Computed values

Formula	Symmetry	Case	Theory	Remark	Result
LaLiZn2Al	Imm2	-	r2SCAN	-	calculated density 4.975 g/cc; avg. NN distance rNN 2.695 Å; unit-cell edge length a 4.383 Å; b 4.422 Å; c-axis lattice parameter 10.46 Å; mean distance between the lithium site and the 5 closest atoms 2.602 Å
BaFe2C2	I4/mmm	-	MACE-MPA-0 (machine-learned potential)	without LO-TO splitting	top zone-centre optical mode 561 cm⁻¹
LaInSi2	P-3m1	-	HSE06	-	mean atomic volume 23.6 Å³/atom
Ta3Cu2	I4/mmm	-	EAM (force field)	-	lowest ω_opt(Γ) (< 0 if imaginary) 86.58 cm⁻¹
ordered Ta0.5Nb1.5PN	Cm	-	HSE06	-	calculated bandgap energy 0.00 eV
CdHg5S4Te2	P3m1	-	SevenNet-0 (machine-learned potential)	-	B0 40 GPa
In2O3	Pbcn	+3% biaxial strain in the (010) plane	r2SCAN	-	strain energy per atom 19.31 meV per atom; mean in-plane stress (negative in compression) 8.008 GPa
Ag3AuAl	Cm	-	PET-OMAD-S (machine-learned potential)	-	heat of formation -0.12 eV/atom
La3YAs4	Cmmm	-	optB88-vdW	-	density of states within about 0.2 eV of the Fermi energy 0.086 states/eV per atom
Mo2Co5Pt	Amm2	-	SevenNet-0 (machine-learned potential)	-	arithmetic mean of the Voigt and Reuss shear moduli 64.61 GPa; VRH-averaged elastic modulus E 179.1 GPa; highest zone-center phonon frequency of the computed cell 249.5 cm⁻¹; mixing enthalpy with respect to P63/mmc MoCo3 and P63/mmc MoPt3 1.322 meV per atom; isotropic Poisson ratio (VRH) 0.386; aggregate compressional wave velocity VP 5.507 km s⁻¹
GeSb2Se4	R-3m	-1.5% [0001] uniaxial strain	HSE06	-	calculated bandgap energy 0.32 eV
Ag4IrCu	I422	-	HSE06	-	heat of formation 0.37 eV/atom
WMoRhAl9	P312	-	HSE06	doubtful: it includes the strain energy of another functional's geometry	heat of formation -0.30 eV/atom
CaLa2TiO6	R-3	-	evGW0@r²SCAN	-	calculated bandgap energy 5.85 eV
TaRh	P4/mmm	on the lattice of TaPt	WC	-	density of states within about 0.2 eV of the Fermi energy 0.858 states/eV per atom; ⟨vF⟩ 6.071 10⁵ m/s
Mg3SSe2	Immm	-	PBEsol	-	lowest ω_opt(Γ) (< 0 if imaginary) 107.8 cm⁻¹; lattice thermal conductivity (κxx + κyy + κzz)/3 at room temperature 6.316 W/m-K; κl,avg (300 K, no isotope scattering) 6.437 W/m-K